Simulation summary

crystal  system  functional  harmonic average of the effective mass of holes over crystal directions [mₑ]
WMoSe4  sheet, -1% biaxial strain in its plane  PW91  0.557